Calculated properties

- α-cristobalite SiO2(101) with 4.9 single silanols per nm², band of the Hf-Cl stretch of Cl bonded to Hf (2 modes per cell) at the reacting site after the step O-HfCl3* + H2Se → O-HfCl2(SeH)* + HCl (earlier: HfCl4 binds at O-H and loses Cl as HCl), 1.6 nm² cell: PBEsol (remark: not checked against measurements; the product may have lower forms; less sure, as it couples to atoms that were held) per-cell infrared absorption intensity for light polarized normal to the surface 25 km/mol